Computed values

1. Ag2Al2Te3S [C2], (110) surface, ending in S over Al, from the bulk band edges: r2SCAN+rVV10 VBM depth below vacuum 5.57 eV
2. Si2BP [I-42d], (001) surface, ending in BP over 2 Si, from the bulk band edges: hybrid DFT (HSE06) VBM depth below vacuum 5.38 eV
3. ordered AlSb0.5As0.5(001) slab [I-42d], terminated by a half-occupied layer of Al, with SbAs beneath, from the bulk band edges: r2SCAN+rVV10 VBM depth below vacuum 5.52 eV
4. Ba2ZnSe3(001) slab [Pnma], Ba-terminated, with Se beneath, from the bulk band edges: hybrid DFT (HSE06) VBM depth below vacuum 4.56 eV
5. TlGaTe2 [I4/mcm], (110) surface, ending in half a plane of Tl over Te, from the bulk band edges: hybrid DFT (HSE06) VBM depth below vacuum 4.38 eV
6. Ca2ZrS4(100) slab [Pbam], S-terminated, with S and Ca beneath, from the bulk band edges: hybrid DFT (HSE06) VBM depth below vacuum 6.10 eV
7. Ca3CuIrO6(11-1) slab [C2/c], Ca-terminated, with CaO2 beneath, from the bulk band edges: DFT (r2SCAN) VBM depth below vacuum 2.92 eV
8. Cd2GeSiP4(001) slab [I-4], terminated by a half-occupied layer of CdGe, with 2 P beneath, from the bulk band edges: hybrid DFT (HSE06) VBM depth below vacuum 4.94 eV
9. CaCu3O4(111) slab [Pm-3n], terminated by a half-occupied layer of Ca, with Cu3O4 beneath, from the bulk band edges: DFT (r2SCAN) VBM depth below vacuum 4.38 eV
10. Sr2NbMoO6(100) slab [C2/m], terminated by 2 O, with NbMo beneath, from the bulk band edges: hybrid DFT (HSE06) VBM depth below vacuum 3.96 eV
11. AgPb4O4Cl(001) slab [P4/n], terminated by a half-occupied layer of Cl, with 4 Pb beneath, from the bulk band edges: r2SCAN+rVV10 VBM depth below vacuum 5.71 eV
12. Zr2FePdBi2(001) slab [I-42d], FePd-terminated, with Zr2Bi2 beneath, from the bulk band edges: DFT (r2SCAN) VBM depth below vacuum 4.07 eV
13. GeSiS3(010) slab [P21/c], S-terminated, with Ge beneath, from the bulk band edges: r2SCAN+rVV10 VBM depth below vacuum 6.39 eV
14. GdP5 [P21/m], (010) surface, ending in P over P, P and P, from the bulk band edges: DFT (r2SCAN) VBM depth below vacuum 5.30 eV
15. LaIr3Si7(10-11) slab [R-3c], Si-terminated, with IrSi beneath, from the bulk band edges: hybrid DFT (HSE06) VBM depth below vacuum 4.33 eV
16. CuAuAl2Te4(101) slab [I-4], Cu-terminated, with Te beneath, from the bulk band edges: hybrid DFT (HSE06) VBM depth below vacuum 5.29 eV